When α-chromium oxyhydroxide (R3m, No. 160) is calculated with DFT (r2SCAN), the Eg (r2SCAN starting point of G0W0) is 2.88 eV.

When iron phosphate (I4̄, No. 82) (start: r²SCAN) is calculated with DFT (r2SCAN), the Eg (r2SCAN starting point of G0W0) is 2.63 eV.

When MnHf(BO₃)₂ (R3̄, No. 148) (start: r²SCAN) is calculated with DFT (r2SCAN), the Eg (r2SCAN starting point of G0W0) is 3.66 eV.

When ilmenite-type CoMnO₃ (start: r²SCAN) is calculated with DFT (r2SCAN), the Eg (r2SCAN starting point of G0W0) is 0.60 eV.

We ran DFT (r2SCAN) on chromia (R3̄c, No. 167) and found that its Eg (r2SCAN starting point of G0W0) is 2.59 eV.

We ran DFT (r2SCAN) on hematite (ferric oxide) (start: r²SCAN) and found that its Eg (r2SCAN starting point of G0W0) is 1.55 eV.

When FeCrF₆ (R3̄, No. 148) (start: r²SCAN) is calculated with DFT (r2SCAN), the Eg (r2SCAN starting point of G0W0) is 1.60 eV.

When FeVF₆ (R3̄, No. 148) (start: r²SCAN) is calculated with DFT (r2SCAN), the Eg (r2SCAN starting point of G0W0) is 0.39 eV.

We ran DFT (r2SCAN) on KNiCrF₆ (F4̄3m, No. 216) (start: r²SCAN) and found that its Eg (r2SCAN starting point of G0W0) is 2.76 eV.

When CrVO₃ (R3̄, No. 148) (start: r²SCAN) is calculated with DFT (r2SCAN), the Eg (r2SCAN starting point of G0W0) is 0.49 eV.

When PdClF (Pmn2₁, No. 31) (start: r²SCAN) is calculated with DFT (r2SCAN), the Eg (r2SCAN starting point of G0W0) is 0.77 eV.

We ran DFT (r2SCAN) on chromium antimonate (I4₁md, No. 109) (start: r²SCAN) and found that its Eg (r2SCAN starting point of G0W0) is 1.14 eV.

We ran DFT (r2SCAN) on iron(III) fluoride (Pm3̄m, No. 221) and found that its Eg (r2SCAN starting point of G0W0) is 3.12 eV.